Simulation summary

Yb(OH)2Cl (Pnma)
functional: HSE06
calculated minimum direct band gap: 4.03 eV

K3LiSe2O8 (P-3m1, trigonal)
functional: r2SCAN
mh* (ab plane): 5.4 mₑ
hole effective mass along the c axis: 6.8 mₑ

Ag3YSe3 (P-31m, trigonal)
functional: r2SCAN
average Bader charge of Ag: 0.29 e
average Bader charge of Y: 1.96 e
average Bader charge of Se: -0.95 e

Al6Ru5Mn (Cmmm, orthorhombic)
functional: r2SCAN
shear elastic modulus: 119 GPa
Young's modulus: 297 GPa
Poisson's ratio (μ): 0.25
ρ_calc: 7.46 g/cm3
K: 195 GPa
elastic anisotropy index Aᵁ: 0.11